First-principles data

Calculations on an AbbA-BccB-CaaC-AccA-stacked 4-layer GaSe (sites lettered from the bottom, anions in capitals) with DFT-LDA (remark: not checked against measurements) yield a mean on-site electrostatic potential of layer 2 with respect to that of layer 1 (layers labeled from the bottom) of -21.2 mV, a mean on-site electrostatic potential of layer 3 with respect to that of layer 2 (layers labeled from the bottom) of -31.3 mV and a mean on-site electrostatic potential of layer 4 with respect to that of layer 3 (layers labeled from the bottom) of -9.2 mV.
With DFT-LDA, we obtain for WS2 6-layer stack, stacking order AbA CaC AbA CaC AbA BcB (bottom to top) (sites lettered from the bottom, anions in capitals) (remark: not checked against measurements) a mean on-site electrostatic potential of layer 2 with respect to that of layer 1 (layers labeled from the bottom) of 90.8 mV, a mean on-site electrostatic potential of layer 3 with respect to that of layer 2 (layers labeled from the bottom) of -77.1 mV, a mean on-site electrostatic potential of layer 4 with respect to that of layer 3 (layers labeled from the bottom) of 76.7 mV, a mean on-site electrostatic potential of layer 5 with respect to that of layer 4 (layers labeled from the bottom) of -78.0 mV and a mean on-site electrostatic potential of layer 6 with respect to that of layer 5 (layers labeled from the bottom) of -91.3 mV.